According to r2SCAN, Ag substituting for Cu in Cu2CdGeSe2Te2 in Fmm2 (25% Ag) has a density of states within about 0.4 eV of the Fermi level of 0.110 states/eV per atom.
According to HSEsol, a neutral missing zinc atom (v_Zn) (site 1 of 3) in ordered LaZn₂In₀.₅Ga₁.₅ in P-4m2 (30-atom supercell) has a density of states within about 0.4 eV of the Fermi level of 0.284 states/eV per atom.
At the r2SCAN level, an antimony dopant on a silicon site (Sb_Si) (next to 3 Ge and 1 Sn) in ordered Si₀.₅Ge₀.₂₅Sn₀.₂₅ in R-3m (1/16 substitution) shows a density of states within about 0.4 eV of the Fermi level of 0.162 states/eV per atom.
At the PBEsol level, a silicon dopant on a carbon site (Si_C) in La₆In₂CO in Fm-3m (1/4 substitution) shows a density of states within about 0.4 eV of the Fermi level of 0.626 states/eV per atom.